Compound; Symmetry; System; Functional; Remark; Surface energy [J/m2]
In3Al2P2As3(100) surface; Imm2; 8.2 Å film; DFT (LDA); doubtful: it includes the strain energy of another functional's geometry; 0.77
Sc2Pd2Sn(100) surface; P4/mbm; 11.2 Å film; DFT (PBEsol); -; 1.53